First-principles data

At the DFT (LDA) level, Ga3Al5As8 in P3m1, #156 ((11-20) in-plane biaxial strain of -2.4%) shows a volume of 21.6 Å³/atom. According to DFT (PBEsol), La2FeTiO6 in Fm-3m, #225 has an energy of formation of -2.88 eV/atom. At the SevenNet-0 (machine-learned potential) level, a nanosheet of bismuth tellurochloride (BiTeCl) (remark: without LO-TO splitting) shows a top optical phonon of 173 cm-1. At the DFT (PBEsol) level, Zn3Ge2 in P4/mbm, #127 (at 16 GPa) shows a theoretical band gap of 0.00 eV. According to DFT (PBEsol), CrNb3S6 in P6322, #182 ((10-10) in-plane biaxial strain of +0.5%) (remark: doubtful) has a density of states within about 0.4 eV of the Fermi level of 0.264 states/eV per atom and an energy relative to the unstrained cell of 0.523 meV/atom. In the lab, unstrained Ga0.25Al0.75As (alloy, F-43m) shows a band gap of 2.0 eV (300 K, indirect, Schottky barrier photoresponse). According to GW (G0W0@PBEsol), Al3GaAs4 in P-43m, #215 ((111) in-plane biaxial strain of -2.25%) has a theoretical band gap of 1.62 eV. At the PBE+D3(BJ) level, Mo3SnS8 in Imm2, #44 ((010) in-plane biaxial strain of +0.75%) shows a longest distance from S to its first shell of neighbours of 2.586 Å and a strain normal to the (010) plane of -0.368 %. At the DFT (PBEsol) level, TaNbO5 in P21/m, #11 (at 16 GPa) shows a mean electron mass of 0.52 m_e.